Q: What does DFT (PBEsol) give for MgAl2Zr7N11 [Cm] (wavelength: 555, thickness: 200)?
A: The b* is -2, the chroma C* is 11, the solar absorptance of a flat surface is 61 %, the luminous transmittance in daylight (200 nm film) is 3 %, the energy width of the hyperbolic regime is 0.16 eV and the absolute reflectance anisotropy between polarizations at 555 nm is 0 points.

Q: What does PBEsol+U give for columbite manganese niobate?
A: The static relative permittivity is 23.9.
When MnNb2O6 (Pbcn) is measured, the static permittivity is 22.4 (ceramic, microwave frequency).